{"formula": "cesium strontium osmium phosphide (CsSrOs4P4)", "sg": "P4/mmm", "xc": "PET-OMAD, quasi-harmonic to first order (on a structure that the potential relaxed and DFT didn't)", "direction-averaged linear CTE at 300 K (MLIP) [ppm/°C]": 15.8, "Grüneisen parameter γ at 300 K (MLIP)": 1.34, "a-axis CTE at 300 K (MLIP) [ppm/°C]": 0.7, "coefficient of thermal expansion in the b direction at 300 K calculated with a machine learning interatomic potential [ppm/°C]": 0.7, "MLIP-predicted c-axis CTE at 300 K [ppm/°C]": 46.1}
{"formula": "Li2Au3Sn intermetallic", "sg": "P-3m1", "xc": "r²SCAN", "bulk resistivity at room temperature [μΩ-cm]": 17.4}
{"formula": "RbAlTiO4", "sg": "Cm", "xc": "r²SCAN", "calculated E_gap [eV]": 5.02}
{"formula": "CuAlSi2P4", "sg": "I-4", "xc": "HSE", "formation energy per atom [eV per atom]": -0.40}
{"formula": "cesium mercury oxide (Cs2HgO2)", "sg": "I4/mmm", "xc": "r²SCAN", "pressure dependence of the mean index of refraction d⟨n⟩/dP [10⁻³ per GPa]": 23.10, "largest stress-optical coefficient [per TPa]": 27.22, "max. AOFM for longitudinal acoustic waves [10⁻¹⁵ s³/kg]": 31.9}
{"formula": "Cs2RbBiCl6", "sg": "R-3", "xc": "r2SCAN+rVV10", "low-frequency dielectric constant": 7.4}
{"formula": "Lu3Al2 intermetallic", "sg": "P4/mbm", "case": "element: Al", "xc": "r2SCAN+rVV10", "electric field gradient Vzz at the Al site [10²¹ V/m²]": 2.32, "Al quadrupolar asymmetry parameter ηQ": 0.30, "²⁷Al quadrupolar coupling constant [MHz]": 8.23, "²⁷Al NQR frequency (±3/2 ↔ ±5/2) [MHz]": 2.43}
{"formula": "TaOBr3 (tantalum oxytribromide)", "sg": "Immm", "xc": "r²SCAN", "electronic contribution to the dielectric constant from r2SCAN": 4.44}
{"formula": "HgIn intermetallic", "sg": "R-3m", "xc": "r²SCAN", "total magnetic moment per atom [μB per atom]": 0.00}
{"formula": "Na3TaO4 (sodium orthotantalate)", "sg": "C2/m", "xc": "r²SCAN", "calculated smallest direct gap [eV]": 4.53}
{"formula": "TiGeO4", "sg": "P21/c", "xc": "r²SCAN", "volume per atom [Å³ per atom]": 9.9}
{"formula": "SrAg2In intermetallic", "sg": "Pmma", "xc": "linear response in PBEsol", "electron-phonon coupling strength": 0.39}
{"formula": "Zr2P3S", "sg": "P4/nmm", "xc": "r2SCAN+rVV10", "volume per atom [Å³ per atom]": 16.8}
{"formula": "thallium tungsten oxide (Tl4WO5)", "sg": "I4", "xc": "r²SCAN", "average electron effective mass [mₑ]": 0.46}
{"formula": "PbSnI4", "sg": "C2/m", "xc": "derived from a calculation of effective masses (r2SCAN on HSE06+D3's structure, without spin-orbit coupling)", "r²SCAN mean in-plane hole mass [mₑ]": 1.03}
{"formula": "lutetium rhodium carbide (LuRhC2)", "sg": "Amm2", "xc": "r2SCAN+rVV10", "maximum plasma frequency over all directions [eV]": 4.09, "ħω_p,max − ħω_p,min [eV]": 1.99}